Computed values

[r2SCAN+rVV10] dolomite-type CaCoC2O6, nitrogen substituting for oxygen, site fraction 1/24: net spin moment of the cell = 13 μB, largest spin moment on one atom = 2.784 μB
[HSE06 hybrid DFT] Ca3N2 (calcium nitride) in P-3m1, No. 164, (11-20)-oriented surface, 11.5-Å-thick slab: calculated smallest direct gap = 1.443 eV [lab value: bulk Ca3N2 (α, anti-bixbyite, Ia-3): band gap = 1.55 eV]
[r2SCAN+rVV10] Mg-Zn-Al compound Mg7Zn2Al2 in C2/m, No. 12, (100)-oriented surface, 10.6-Å-thick slab: work function = 3.82 eV
[HSE06 hybrid DFT] ordered CrIn2Se0.5S3.5 in Cm, No. 8: net magnetic moment = 0.50 μB per atom
[r2SCAN meta-GGA] Ba4OBr6 in P63mc, No. 186, yttrium substituting for barium (10-fold site), site fraction 1/16: substitution energy = 2.79 eV
[GGA-PBEsol] Sr-Ni-Cu compound SrNi4Cu8 in I4/mmm, No. 139, cobalt substituting for copper (9-fold site), dopant: Co, 6.25% (remark: doubtful): net spin moment of the cell = 2.109 μB
[LAK] Mg14NiSn in Amm2, neutral Mg vacancy (site 4 of 7), 32-atom cell: density of states within about 0.4 eV of the Fermi level = 0.369 states/eV per atom
[r2SCAN meta-GGA] HfTi2Al2, (100) film, about 7 Å thick (on the ordered crystal's own axes), with Mg for the outermost Al (remark: doubtful): net magnetic moment = 0.35 μB per atom
[optB86b-vdW] ordered In0.5Al0.5P0.25As0.75 in Amm2, No. 38, neutral aluminum-on-phosphorus antisite defect, supercell size: 32 atoms, reference: pure elements (remark: doubtful: it includes the strain energy of another functional's geometry): formation energy = 2.80 eV
[HSE06 hybrid DFT] Mg2C in Fm-3m, Pd substituting for Mg, 2.5% Pd: calculated widest gap near the Fermi level = 0.744 eV, calculated gap between filled and empty levels = 0.370 eV, net spin moment of the cell = 2 μB, largest spin moment on one atom = 0.498 μB
[GGA-PBEsol] Hf3PdNiSi3 in Amm2: density of states within about 0.4 eV of the Fermi level = 0.430 states/eV per atom
[GGA-PBEsol] CaPt2GaSi in P4/nmm, (100) surface, 8.3 Å film: density of states within about 0.2 eV of the Fermi level = 0.508 states/eV per atom
[GGA-PBEsol] SrAlNbO5 in C2/c, Ti substituting for Nb, 1 in 4: substitution energy = 1.67 eV
[MS-PBEl] Zr5Ta3C4 in Cm: formation energy = -0.59 eV per atom
[OFR2] In5S8 (indium sulfide) in I-4m2, No. 119: density of states within about 0.4 eV of the Fermi level = 0.719 states/eV per atom
[r2SCAN+SOC] Heusler Zr2TiAl, (110)-oriented surface, 4.8-Å-thick slab: density of states within about 0.2 eV of the Fermi level = 1.087 states/eV per atom, largest spin moment on one atom = 1.324 μB, largest orbital moment on one atom, in size = 0.027 μB
[r2SCAN meta-GGA] Ba3LaFe2O9 (barium lanthanum iron oxide) in P-3m1, No. 164, neutral lanthanum-on-barium antisite defect (12-fold site), 30 atoms/cell: density of states within about 0.4 eV of the Fermi level = 0.123 states/eV per atom, spin polarisation near the Fermi level = 98.99 %, net spin moment of the cell = 15 μB, largest spin moment on one atom = 3.165 μB
[HSE06 hybrid DFT] ordered Mg0.2Zn0.8S0.6Te0.4 in R3m, No. 160, (11-20)-oriented surface, 4.0-Å-thick slab: calculated band gap = 3.80 eV
[HSE06 hybrid DFT] ordered Hf0.5Ti0.5WSi2 in Pm, No. 6, tantalum substituting for titanium, site fraction 1/4: density of states within about 0.4 eV of the Fermi level = 0.223 states/eV per atom
[HSE06 hybrid DFT] ordered Sr0.2Ca0.8S in C2/m, No. 12, (100)-oriented surface, 11.6-Å-thick slab: calculated band gap = 2.24 eV
[HSE06 hybrid DFT] Rb3NaBe2F8 in P-3m1: calculated widest gap near the Fermi level = 9.072 eV, calculated gap between filled and empty levels = 9.072 eV
[GGA-PBEsol] Zn-Al compound Zn3Al in P4/mmm, No. 123, copper substituting for zinc (next to 4 Al and 8 Zn), site fraction 1/24 (remark: doubtful): substitution energy = -0.26 eV
[GGA-PBEsol] InCoSb in F-43m, Ir substituting for Co, 1 in 8: density of states within about 0.4 eV of the Fermi level = 0.684 states/eV per atom
[GGA-PBEsol] blue gold (AuIn2): density of states within about 0.4 eV of the Fermi level = 0.342 states/eV per atom